First-principles data

With HSE06, we obtain for Pb substituting for Sb (Pb_Sb) (3-fold site) in Sb2S3 (C2/m, no. 12) (site fraction 1/12) (remark: doubtful) a net spin moment of the cell of 1 μB.
Calculations on a neutral missing Mg atom (V_Mg) in ordered Mg0.25Zn0.75Te (P-43m, no. 215) (32-atom simulation cell) with PBE (remark: doubtful) yield a net spin moment of the cell of 0.194 μB and a largest spin moment on one atom of 0.017 μB.
With r²SCAN, we obtain for a neutral missing Si atom (V_Si) (site 2 of 2) in ordered Ge0.25Si0.75O2 (Cmmm, no. 65) (24-atom simulation cell) a net spin moment of the cell of 3.969 μB and a largest spin moment on one atom of 0.555 μB.
Calculations on a neutral Mo-on-vanadium antisite defect (Mo_V) in MoVS2Te2 (P3m1, no. 156) (24-atom simulation cell) with PBE+D3(BJ) yield a net spin moment of the cell of 1.679 μB and a largest spin moment on one atom of 0.415 μB.
Calculations on Ta substituting for W in WMoO6 (P4cc) (1 in 4) with RPBE (remark: doubtful: the moment doesn't fit the electron count, so bands are partly filled on this k-mesh) yield a net spin moment of the cell of 0.525 μB and a largest spin moment on one atom of 0.068 μB.
Calculations on H substituting for O (H_O) (site 3 of 5) in SiO2 (C2, no. 5) (site fraction 1/16) with LDA yield a net spin moment of the cell of 1 μB and a largest spin moment on one atom of 0.769 μB.
With PW91, we obtain for C substituting for N (C_N) (site 4 of 5) in Sc2In2GaN5 (Cm, no. 8) (site fraction 1/15) a net spin moment of the cell of 0.998 μB and a largest spin moment on one atom of 0.419 μB.
Calculations on a neutral missing Zn atom (V_Zn) (site 3 of 3) in CdZn5O6 (R3, no. 146) (24-atom simulation cell) with PBEsol+D3(BJ) (remark: doubtful: the moment doesn't fit the electron count, so bands are partly filled on this k-mesh) yield a net spin moment of the cell of 1.743 μB and a largest spin moment on one atom of 0.354 μB.
Calculations on a neutral missing Sb atom (V_Sb) in Mg3Sb2 (P-3m1, no. 164) (30-atom simulation cell) with B3LYP (remark: doubtful) yield a net spin moment of the cell of 1 μB.
Calculations on a neutral missing O atom (V_O) (site 2 of 10) in ordered Ta1.5Nb0.5O5 (Pm, no. 6) (28-atom simulation cell) with PBEsol (remark: doubtful: the moment doesn't fit the electron count, so bands are partly filled on this k-mesh) yield a net spin moment of the cell of 0.610 μB and a largest spin moment on one atom of 0.114 μB.
With LDA, we obtain for Bi substituting for Si (Bi_Si) (site 1 of 3) in TiSiC2 (P3m1, no. 156) (doped with 16.7% bismuth) (remark: doubtful) a net spin moment of the cell of 0.001 μB and a largest spin moment on one atom of 0.000 μB.
With PBE, we obtain for Ge substituting for B (Ge_B) in a sheet of BAs (site fraction 1/16) a net spin moment of the cell of 1 μB and a largest spin moment on one atom of 0.060 μB.
With r²SCAN+rVV10, we obtain for a neutral missing Ca atom (V_Ca) in calcite CaCO3 (R-3c, no. 167) (40-atom simulation cell) a net spin moment of the cell of 2 μB and a largest spin moment on one atom of 0.149 μB.
With PBE, we obtain for Zn substituting for In (Zn_In) in InGaO3 (R32, no. 155) (site fraction 1/8) a net spin moment of the cell of 1 μB and a largest spin moment on one atom of 0.082 μB.
Calculations on a neutral missing Ge atom (V_Ge) in Ge3N4 (I-43d, no. 220) (28-atom simulation cell) with PBEsol yield a net spin moment of the cell of 4 μB.
Calculations on a neutral Ge vacancy in GeSiN2O (Cm) (under -1.5% of biaxial strain in the (001) plane (on the ordered crystal's own axes), 35-atom cell) with PBEsol+D3(BJ) yield a net spin moment of the cell of 4 μB and a largest spin moment on one atom of 0.760 μB.
Calculations on Lu substituting for Sr (Lu_Sr) in cubic SrCl2 (site fraction 1/16) with PBE (remark: doubtful) yield a net spin moment of the cell of 0.986 μB.
With PBE, we obtain for P substituting for C (P_C) (site 1 of 5) in SiC (P3m1, no. 156) (site fraction 1/20) (remark: doubtful) a net spin moment of the cell of 0.125 μB and a largest spin moment on one atom of 0.005 μB.
With PW91, we obtain for a neutral missing Zn atom (V_Zn) in Be3ZnO4 (I-42m, no. 121) (biaxially strained by +0.5% in the (001) plane, cell of 40 atoms) a net spin moment of the cell of 2 μB and a largest spin moment on one atom of 0.218 μB.
Calculations on Bi substituting for Ge (Bi_Ge) in GeSi2N4 (Cc, no. 9) (site fraction 1/4) with PBE yield a net spin moment of the cell of 0.962 μB and a largest spin moment on one atom of 0.131 μB.
Calculations on a neutral missing N atom (V_N) (site 1 of 4) in alpha-Si3N4 (28-atom simulation cell) with PBE yield a net spin moment of the cell of 1 μB and a largest spin moment on one atom of 0.093 μB.
Calculations on Pb substituting for Ga (next to 4 N) in GaAlNP (P3m1) (12.5% Pb) with revPBE+D3(BJ) (remark: doubtful) yield a net spin moment of the cell of 0.076 μB and a largest spin moment on one atom of 0.018 μB.
With AM05, we obtain for S substituting for N (S_N) in zincblende AlN (site fraction 1/27) (remark: doubtful) a net spin moment of the cell of 0.002 μB and a largest spin moment on one atom of 0.000 μB.
With vdW-DF, we obtain for W substituting for Ta (W_Ta) (site 1 of 2) in LaYTa2O8 (P2, no. 3) (site fraction 1/4) a net spin moment of the cell of 1 μB and a largest spin moment on one atom of 0.670 μB.
With r²SCAN+D3(BJ)-ATM, we obtain for Al substituting for Si (Al_Si) in YScSi2O7 (C2, no. 5) (site fraction 1/6) a net spin moment of the cell of 1 μB and a largest spin moment on one atom of 0.541 μB.
With PBE, we obtain for a neutral W vacancy (site 1 of 3) in W3MoO12 (P4mm) (32-atom cell) (remark: doubtful: the moment doesn't fit the electron count, so bands are partly filled on this k-mesh) a net spin moment of the cell of 5.777 μB and a largest spin moment on one atom of 1.212 μB.
With PBE, we obtain for a neutral missing Ba atom (V_Ba) in zhangpeishanite (BaFCl) (24-atom simulation cell) a net spin moment of the cell of 2 μB and a largest spin moment on one atom of 0.243 μB.
Calculations on Cd substituting for Ag (Cd_Ag) in AgNO3 (R3c, no. 161) (doped with 12.5% cadmium) with r²SCAN (remark: doubtful: the moment doesn't fit the electron count, so bands are partly filled on this k-mesh) yield a net spin moment of the cell of 0.778 μB and a largest spin moment on one atom of 0.055 μB.
Calculations on N substituting for O (N_O) in alpha-quartz GeO2 (P3221, no. 154) (doped with 16.7% nitrogen) with PBEsol yield a net spin moment of the cell of 1 μB.
With r²SCAN, we obtain for substitutional Cu (Cu_Ni) in fcc Ni (site fraction 1/27) (remark: doubtful) a net spin moment of the cell of 17.65 μB.
Calculations on a neutral missing Sb atom (V_Sb) in Al3SbP2 (Cc, no. 9) (36-atom simulation cell) with mBJ (remark: doubtful) yield a net spin moment of the cell of 0.000 μB and a largest spin moment on one atom of 0.000 μB.
Calculations on a neutral Na-on-Ta antisite defect (Na_Ta) in NaLiTa2O4 (P-3m1, no. 164) (biaxially strained by -0.8% in the (0001) plane, cell of 32 atoms) with PBE (remark: doubtful) yield a net spin moment of the cell of 0.294 μB and a largest spin moment on one atom of 0.029 μB.